Calculated properties

At the HSE06 hybrid DFT level, a Zr self-interstitial (Zrᵢ) in monoclinic zirconia in P2₁/c, #14 (charge -1, spin 1/2, about C1 symmetry, nucleus: Zr with 6 O at 2.13 to 2.48 Å and 2 Zr at 2.63 to 2.67 Å, part of the defect, 2.67 Å from the atom with the most spin) (remark: hardly checked against measurements for such a metal; much of the isotropic part may be the PAW potential's error; the isotropic part is numerically unsure by about 3 MHz; the orbital term is left out, and may be large; the isotropic part lacks core polarization) shows an isotropic ⁹¹Zr hyperfine coupling a of -79.7 MHz.
According to HSE06 hybrid DFT, an oxygen divacancy (V_O–V_O) in HZO (HfZrO₄) in Pc, #7 (polar orthorhombic phase, Hf and Zr in alternate (001) planes, charge +1, spin 1/2, on the O site with 1 Hf and 2 Zr at a mean 2.11 Å and the O site with 2 Hf and 2 Zr at a mean 2.19 Å, about C1 symmetry, nucleus: Zr with 6 O at 2.10 to 2.21 Å, with the most spin) (remark: the isotropic part is numerically unsure by about 3 MHz; the isotropic part lacks core polarization) has an isotropic ⁹¹Zr hyperfine coupling a of -111 MHz.